Q: What does r²SCAN+rVV10 give for FeZrCl6 (space group P-31c)?
A: The formation enthalpy is -1.8 eV/atom.

Q: What does r2SCAN give for Tl(PF6)Kr2 (space group Fm-3m)?
A: The formation enthalpy is -2.1 eV/atom.

Q: What does HSEsol give for YAgSe2 (space group I41/amd)?
A: The formation enthalpy is -1.4 eV/atom.

Q: What does r2SCAN give for TaFeB (space group P-62m) (no spin)?
A: The formation enthalpy is -0.5 eV/atom.

Task: estimate the r2SCAN result for KCu3O2 (space group R-3m, no. 166).
Answer: formation enthalpy -0.7 eV/atom

Q: What does r2SCAN give for YAl2Si2 (space group P4/mmm)?
A: The formation enthalpy is -0.3 eV/atom.

Task: estimate the r2SCAN result for Nb4TcSi (space group P4/mcc, no. 124).
Answer: formation enthalpy -0.2 eV/atom

Q: What does r2SCAN give for Zn2SnGeN4 (space group Pmn2_1, no. 31)?
A: The formation enthalpy is -0.2 eV/atom.